rev-vdW-DF2 predicts that CH2CO adsorbed on Si-terminated MnP-type RhSi(011) (axes b < a < c) precovered with 15.2 Si per nm² (1.58 nm² cell) has a shortest C-Si distance (adsorbate C, surface Si) of 1.91 angstrom, a shortest O-Si distance (adsorbate O, surface Si) of 1.69 angstrom, a C-H bond length of the adsorbed species of 1.09 angstrom, a r(C–C) within the adsorbate of 1.34 angstrom and a C-O bond length of the adsorbed species of 1.39 angstrom.

r2SCAN+rVV10 predicts that a vacuum-separated Hf0.5Zr0.5O2 (001) slab containing 6 cation layers and constructed from the monoclinic structure (space group P21/c) (Hf/Zr alternating planes, 2×1 cell, bare surfaces, 1 Zn_Hf and 1 V_O per 53 Å² cell, dopants in the surface cation layer of the face whose vacuum level was lower before doping) (remark: not checked against measurements; the k-mesh can miss a band edge) has an IE at the face with the higher vacuum level in the undoped film of 7.64 eV, an ionisation potential at the surface with the lower vacuum level before doping of 7.12 eV, an electron affinity at the face with the higher vacuum level before doping of 3.73 eV, an electron affinity on the side that had the lower vacuum level in the undoped film of 3.22 eV and a calculated band gap (counting any surface states) of 3.90 eV.

r2SCAN+rVV10 gives polar orthorhombic ZrO2 (space group 29) with cation-site Ga at 6.25% and compensating O vacancies on 1.56% of the O sublattice (on a (001) polar-phase template at -2% epitaxial strain, in its own energetically favored orientation, one Zr30Ga2O63 quasirandom configuration) (remark: not checked against measurements) a shortest pseudocubic lattice parameter of 4.950 angstrom, an intermediate axis length of the pseudocubic unit cell of 5.156 angstrom and a longest pseudocubic lattice constant of 5.280 angstrom.

optB88-vdW//rev-vdW-DF2 predicts that the elementary step SiH3Cl* → SiH3* + Cl* on Mo3Si(110) (Si termination) with PF3 pre-adsorbed at 3.7 per nm² (supercell area of 1.35 nm²) (remark: not checked against measurements; the layer rearranges into a higher form than its reference, and a lower one may exist) has a reaction energy with each species adsorbed separately of -0.01 eV.